Simulation summary

formula & system & method & remark & result \\
\hline
a free-standing (011) film of 8 cation layers cut from polar orthorhombic (Pca21) HfO2 & polar axis c, with 3 NH3 taken up on each face per 37 Å² cell & one-shot HSE06 on r2SCAN+rVV10 orbitals and geometries & not checked against measurements; includes the effect of the field from its faces' net charge; the bare film is only metastable; it may have no barrier to the lower form; only metastable & total-energy change on adsorption per NH3 added to the pristine slab (negative if stabilizing) -0.884 eV \\
unsupported (110) nanosheet comprising 6 cationic layers of t-Hf0.5Zr0.5O2 (P42/nmc) & orientation referred to a 3.6 Å × 3.6 Å × 5.2 Å cell, cation planes alternately Hf and Zr, 1 surface O per 26 Å² on each face replaced with 2 F apiece & LDA on r2SCAN+rVV10 geometries & not checked against measurements; the bare film is only metastable; it may have no barrier to the lower form; only metastable & reaction energy ΔEr of the pristine film with HF, releasing H2O, per O replaced by 2 F (negative if favourable) -2.909 eV \\
a free-standing (101) film of 8 cation layers cut from polar orthorhombic (Pca21) ZrO2 & polar axis c, with 1 × (F⁻ added on the positive face and H⁺ added on the negative face) per 37 Å² cell & HSE06 on r2SCAN+rVV10 geometries & not checked against measurements; the bare film is only metastable & total-energy change per pair of compensating surface charges, relative to the bare film, with HF consumed (negative if favored) -3.410 eV \\